aqueous cleavage of the Si-P bond of SiH2(OH)-PH2 (a cluster model of phosphorus-doped silicon) by OH⁻ with N(CH3)4⁺, 3 more waters included explicitly, 1 mol dm⁻³ etchant with its components already associated, proceeds associatively by ωB97M-V/SMD//B3LYP-D4 (remark: this method missed its lab check; the change with temperature is unreliable) -> Gibbs energy barrier at 80 °C (largest rise from the reactants or any minimum reached first) 54.9 kJ/mol, log10 of the Eyring rate per bond in s⁻¹ (80 °C, 1 mol/L of preassociated etchant) 4.7
the aqueous cleavage of the Ge-O bond of Ge(OH)3-OSiH3 (a cluster model of SiGe's oxide) by water, 6 further explicit waters, in pure water, associative path by ωB97M-V/SMD//B3LYP-D4 (remark: this method missed its lab check; the change with temperature is unreliable) -> Gibbs energy barrier at 80 °C (largest rise from the reactants or any minimum reached first) 56.4 kJ/mol, log10 of the Eyring rate per bond in s⁻¹ (80 °C, in pure water) 4.5, Gibbs energy barrier at 160 °C (largest rise from the reactants or any minimum reached first) 74.5 kJ/mol, log10 of the Eyring rate per bond in s⁻¹ (160 °C, in pure water) 4.0
the aqueous cleavage of the Si-N bond of Si(CH2SiH3)(OH)2-NHSiH3 (a cluster model of SiCN) by two HF, 3 further explicit waters, etchant at 1 mol/L, its parts already together, associative path by ωB97M-V/SMD//B3LYP-D4 (remark: this method missed its lab check; the change with temperature is unreliable; ωB97M-V's Si-N barriers are far below those from measured etch rates) -> Gibbs energy barrier at 80 °C (largest rise from the reactants or any minimum reached first) 51.3 kJ/mol, log10 of the Eyring rate per bond in s⁻¹ (80 °C, 1 mol/L of preassociated etchant) 5.3
aqueous Si-N bond scission in Si(NHSiH₃)(NH₂)₂-NH₂ (a cluster representing silicon nitride) by H₃PO₄ in the presence of H₃O⁺, 3 more waters included explicitly, 1 mol dm⁻³ etchant with its components already associated, proceeds associatively by ωB97M-V/SMD//B3LYP-D4 (remark: this method missed its lab check; the change with temperature is unreliable; ωB97M-V's Si-N barriers are far below those from measured etch rates) -> Gibbs energy barrier at 80 °C (largest rise from the reactants or any minimum reached first, even off the path) 32.6 kJ/mol, log10 of the Eyring rate per bond in s⁻¹ (80 °C, 1 mol/L of preassociated etchant) 8.0, Gibbs energy barrier at 160 °C (largest rise from the reactants or any minimum reached first, even off the path) 31.4 kJ/mol, log10 of the Eyring rate per bond in s⁻¹ (160 °C, 1 mol/L of preassociated etchant) 9.2
the aqueous cleavage of the B-N bond of B(NH2)(OH)-NHB(NH2)2 (a cluster model of boron nitride) by water, 3 further explicit waters, in pure water, associative path by ωB97M-V/SMD//B3LYP-D4 (remark: this method missed its lab check; the change with temperature is unreliable) -> Gibbs energy barrier at 80 °C (largest rise from the reactants or any minimum reached first) 96.7 kJ/mol, log10 of the Eyring rate per bond in s⁻¹ (80 °C, in pure water) -1.4, Gibbs energy barrier at 160 °C (largest rise from the reactants or any minimum reached first) 112.7 kJ/mol, log10 of the Eyring rate per bond in s⁻¹ (160 °C, in pure water) -0.6
the aqueous cleavage of the Si-Si bond of SiH2(SiH3)-SiH3 (a cluster model of silicon) by HF, 4 further explicit waters, etchant at 1 mol/L, direct path with no adduct by ωB97M-V/SMD//B3LYP-D4 (remark: this method missed its lab check; the change with temperature is unreliable) -> Gibbs energy barrier at 80 °C (largest rise from the reactants or any minimum reached first) 116.3 kJ/mol, log10 of the Eyring rate per bond in s⁻¹ (80 °C, 1 mol/L of etchant) -4.3
the aqueous cleavage of the Ge-O bond of GeF3-OSi(OH)3 (a cluster model of a silicate of Ge) by acid hydrolysis with H3O⁺, 3 further explicit waters, etchant at 1 mol/L, associative path by ωB97M-V/SMD//B3LYP-D4 (remark: this method missed its lab check; the change with temperature is unreliable) -> Gibbs energy barrier at 80 °C (largest rise from the reactants or any minimum reached first) 48.0 kJ/mol, log10 of the Eyring rate per bond in s⁻¹ (80 °C, 1 mol/L of etchant) 5.8, Gibbs energy barrier at 160 °C (largest rise from the reactants or any minimum reached first) 65.6 kJ/mol, log10 of the Eyring rate per bond in s⁻¹ (160 °C, 1 mol/L of etchant) 5.0
aqueous cleavage of the Si-Ge bond of Si(OH)-Ge at a corner of a ten-atom cage cut from silicon and capped with H, as on a (111) face, with Si elsewhere (a cluster model of SiGe) by F⁻, 3 additional explicit water molecules, 1 M etchant, associative mechanism by ωB97M-V/SMD//B3LYP-D4 (remark: this method missed its lab check; the change with temperature is unreliable; ωB97M-V's barriers for Ge and SiGe are far above those from measured etch rates) -> Gibbs energy barrier at 80 °C (largest rise from the reactants or any minimum reached first) 66.6 kJ/mol, log10 of the Eyring rate per bond in s⁻¹ (80 °C, 1 mol/L of etchant) 3.0
cleavage of the Sc–O bond by HCl in water for the Sc(OH)₂(H₂O)-OSc(OH)₂(H₂O) cluster model of Sc₂O₃, 3 additional explicit water molecules, 1 M preassociated etchant, incoming ligand binds to the metal first by ωB97M-V/SMD//B3LYP-D4 (remark: this method missed its lab check; the change with temperature is unreliable; the metal has fewer neighbors than in many solids, so may react far more easily than its film; the metal may hold too few waters; ωB97M-V's barriers on metals are below measured ones; forms with a further bridge, which can be much lower, were left out) -> Gibbs energy barrier at 80 °C (largest rise from the reactants or any minimum reached first) 50.0 kJ/mol, log10 of the Eyring rate per bond in s⁻¹ (80 °C, 1 mol/L of preassociated etchant) 5.5
NH₃-assisted hydrolysis of the Si–N bond in the silicon oxynitride cluster model Si(OSiH₃)₂(NH₂)-NHSiH₃ in aqueous solution, 3 additional explicit water molecules, 1 M etchant, associative mechanism by ωB97M-V/SMD//B3LYP-D4 (remark: this method missed its lab check; the change with temperature is unreliable; probably overstates the barrier, as another protonated group would leave first; ωB97M-V's Si-N barriers are far below those from measured etch rates) -> Gibbs energy barrier at 80 °C (largest rise from the reactants or any minimum reached first) 61.9 kJ/mol, log10 of the Eyring rate per bond in s⁻¹ (80 °C, 1 mol/L of etchant) 3.7
aqueous-phase rupture of the Si–O linkage by HF in titanium silicate modeled as the cluster Si(OH)₃-OTi(OH)₃, 3 additional explicit water molecules, 1 M etchant, associative mechanism by ωB97M-V/SMD//B3LYP-D4 (remark: this method missed its lab check; the change with temperature is unreliable; the metal has fewer neighbors than in many solids, so may react far more easily than its film; the metal may hold too few waters; forms with a further bridge, which can be much lower, were left out) -> Gibbs energy barrier at 80 °C (largest rise from the reactants or any minimum reached first) 40.1 kJ/mol, log10 of the Eyring rate per bond in s⁻¹ (80 °C, 1 mol/L of etchant) 6.9
the aqueous cleavage of the Sn-O bond of Sn(OH)2F-OSn(OH)3 (a cluster model of SnO2) by HF2⁻, 3 further explicit waters, etchant at 1 mol/L, a path on which the metal first binds the new group by ωB97M-V/SMD//B3LYP-D4 (remark: this method missed its lab check; the change with temperature is unreliable; the metal has fewer neighbors than in many solids, so may react far more easily than its film; the metal may hold too few waters; ωB97M-V's barriers on metals are below measured ones; forms with a further bridge, which can be much lower, were left out) -> Gibbs energy barrier at 80 °C (largest rise from the reactants or any minimum reached first) 77.7 kJ/mol, log10 of the Eyring rate per bond in s⁻¹ (80 °C, 1 mol/L of etchant) 1.4
Si–H bond cleavage in SiF₃-H via acid hydrolysis with H₃O⁺ in water, 3 additional explicit water molecules, 1 M etchant, associative mechanism by ωB97M-V/SMD//B3LYP-D4 (remark: this method missed its lab check; the change with temperature is unreliable; probably too high, as the hydronium must stay beside the bond) -> Gibbs energy barrier at 80 °C (largest rise from the reactants or any minimum reached first) 116.5 kJ/mol, log10 of the Eyring rate per bond in s⁻¹ (80 °C, 1 mol/L of etchant) -4.4, Gibbs energy barrier at 160 °C (largest rise from the reactants or any minimum reached first) 132.5 kJ/mol, log10 of the Eyring rate per bond in s⁻¹ (160 °C, 1 mol/L of etchant) -3.0
the aqueous cleavage of the Si-Br bond of Si(SiH3)3-Br (a cluster model of silicon after a halogen's etch) by acid hydrolysis with H3O⁺, 1 further explicit water, etchant at 1 mol/L, associative path by ωB97M-V/SMD//B3LYP-D4 (remark: this method missed its lab check; the change with temperature is unreliable; rough, as its top isn't a saddle; with so few waters the barrier may be far off) -> Gibbs energy barrier at 80 °C (largest rise from the reactants or any minimum reached first) 124.6 kJ/mol, log10 of the Eyring rate per bond in s⁻¹ (80 °C, 1 mol/L of etchant) -5.6, Gibbs energy barrier at 160 °C (largest rise from the reactants or any minimum reached first) 136.9 kJ/mol, log10 of the Eyring rate per bond in s⁻¹ (160 °C, 1 mol/L of etchant) -3.6
neutral Al–P bond hydrolysis in AlCl₂(H₂O)–PH₂ (AlP cluster model) in water, neat H₂O, hydrolytic route, 3 added explicit H₂O by ωB97M-V/SMD//B3LYP-D4 (remark: this method missed its lab check; the change with temperature is unreliable; the metal has fewer neighbors than in many solids, so may react far more easily than its film; the metal may hold too few waters; ωB97M-V's barriers on metals are below measured ones) -> Gibbs energy barrier at 80 °C (largest rise from the reactants or any minimum reached first) 40.7 kJ/mol, log10 of the Eyring rate per bond in s⁻¹ (80 °C, in pure water) 6.9, Gibbs energy barrier at 160 °C (largest rise from the reactants or any minimum reached first) 54.7 kJ/mol, log10 of the Eyring rate per bond in s⁻¹ (160 °C, in pure water) 6.4
aqueous cleavage of the Zn-O bond of Zn(OH)(H2O)2-OZn(OH)(H2O)2 (a cluster model of an oxide of In, Ga, Zn or Sn, such as IGZO or ITO) by two HF, 3 additional explicit water molecules, 1 M preassociated etchant, incoming ligand binds to the metal first by ωB97M-V/SMD//B3LYP-D4 (remark: this method missed its lab check; the change with temperature is unreliable; the metal has fewer neighbors than in many solids, so may react far more easily than its film; the metal may hold too few waters; ωB97M-V's barriers on metals are below measured ones; forms with a further bridge, which can be much lower, were left out) -> Gibbs energy barrier at 80 °C (largest rise from the reactants or any minimum reached first) 39.1 kJ/mol, log10 of the Eyring rate per bond in s⁻¹ (80 °C, 1 mol/L of preassociated etchant) 7.1